Calculated properties

Compound	Symmetry	System	Functional	Remark	Result	experiment
GaNi2Mn2As	P21/m	-	DFT-r2SCAN	-	magnetic moment per atom 0.00 μB per atom	-
Ga2MgGeO6	C2/c	-	DFT-r2SCAN	-	computed band gap Eg 2.85 eV	-
Ru3O4	P2/m	-	DFT-r2SCAN	-	crystal density 7.89 g/cm³; energy relative to competing phases 76 meV per atom; E_coh 5.27 eV per atom; electronic DOS g(EF) 0.44 per eV per atom	-
CdNa3OF3	P4/mmm	-	DFT-r2SCAN	-	computed band gap Eg 1.25 eV	-
Mo3As5	Cm	-	r2SCAN+rVV10	-	mean atomic volume 17.3 A^3/atom	-
La7Ga3	P63mc	-	DFT-r2SCAN	-	magnetic moment per atom 0.00 μB per atom	-
MnBeF6	Cc	-	DFT-r2SCAN	-	energy relative to competing phases 9 meV per atom	-
Fe2TcB	I-4	-	DFT-r2SCAN	-	shear modulus of elasticity 98 GPa; E 256 GPa	-
Cs2S	P63/mmc	-	DFT-HSE06	-	computed band gap Eg 2.95 eV	-
β-Fe2O3	-	-	r2SCAN+U	-	energy gain of the most stable spin configuration, collinear or otherwise, over ferromagnetic alignment 126 meV per magnetic atom	-
AlK3Sb2	Ibam	-	DFT-HSE06	-	computed band gap Eg 1.55 eV	-
Rh6MgCu7O14	R-3	double counting: following, bands: pbesol, kelvin: 600	PBEsol+DMFT at 600 K, paramagnetic	-	DMFT-calculated electronic gap of the paramagnet 0.0 eV; DMFT mass enhancement 1.01; γ_DMFT per f.u. 44.8 mJ/(mol K²); DMFT long-time local moment along one axis in the paramagnetic state, maximum over sites 0.02 μ_B; maximum root-mean-square z component of the instantaneous local moment in DMFT 1.02 μ_B	-
MoCuO3	R-3m	-	r2SCAN+U+rVV10	-	net magnetisation per magnetic atom with non-collinear spins allowed 0.00 μ_B	-
Cu2LiRbCl4	I222	-	r2SCAN+rVV10	-	shear modulus of elasticity 8 GPa; E 20 GPa	-
PtMn3Si4	R3	-	DFT-r2SCAN	the magnetic order is undecided	largest site-resolved magnetic moment 2.30 μ_B; magnetization 0.73 T; Fermi-level spin polarization magnitude 28 %; lowest energy among non-FM spin configurations, referenced to FM 1 meV per magnetic atom	-
MnCrOF2	P1	-	r2SCAN+U	-	formation energy -2.47 eV per atom	-
Al2CO	I-42d	-	DFT-HSE06	-	computed band gap Eg 2.84 eV	-
MgSi2Se5	P-1	-	r2SCAN+rVV10	-	crystal density 3.93 g/cm³; energy relative to competing phases 58 meV per atom; E_coh 3.82 eV per atom	-
GeTc2O6	P-31m	-	DFT-r2SCAN	-	magnetic moment per atom 0.00 μB per atom	-
Hg5GaP2O	P-1	-	r2SCAN+rVV10	-	mean atomic volume 22.9 A^3/atom	-
Pd4Zr3As4	Pm	-	DFT-r2SCAN	-	crystal density 8.27 g/cm³; energy relative to competing phases -12 meV per atom; E_coh 5.02 eV per atom; electronic DOS g(EF) 0.11 per eV per atom	-
AlCdSbSe	Pca21	-	r2SCAN+rVV10	-	computed band gap Eg 1.46 eV	-
MnO2	I4/m	transition: Néel	r2SCAN fit to orders, Monte Carlo	-	Néel temperature TN from a fit to the energies of magnetic orderings 95 K	Néel temperature 24.5 K (α, bulk)
MoIn2O6	Pbcn	-	r2SCAN+rVV10	-	mean atomic volume 12.0 A^3/atom	-
Pd4CoNb	Amm2	double counting: fixed, bands: r2scan, kelvin: 600	r2SCAN+DMFT at 600 K with a fixed double counting, paramagnetic	-	DMFT-calculated electronic gap of the paramagnet 0.0 eV; DMFT long-time local moment along one axis in the paramagnetic state, maximum over sites 0.93 μ_B; maximum root-mean-square z component of the instantaneous local moment in DMFT 1.73 μ_B	-
SnZnCu6	P-1	-	DFT-r2SCAN	-	crystal density 8.13 g/cm³; energy relative to competing phases 21 meV per atom; E_coh 3.53 eV per atom; electronic DOS g(EF) 0.27 per eV per atom	-
hexagonal FeYO3	P63cm	-	DFT-HSE06	-	computed band gap Eg 3.07 eV	FeYO3 (Pnma): band gap 2.58 eV
In3MnTi4	P4/mmm	-	DFT-r2SCAN	-	K0 97 GPa	-
ScNaTe2	P-3m1	-	DFT-r2SCAN	-	formation energy -1.41 eV per atom	-
Fe2Cu4O5	Pc	-	r2SCAN+U	-	formation energy -0.99 eV per atom	-
GaRh3Co2Fe6	P2/m	-	DFT-r2SCAN	-	K0 203 GPa	-
VInO4(010) surface	Pban	-	DFT-r2SCAN	-	VBM depth below vacuum 8.02 eV	-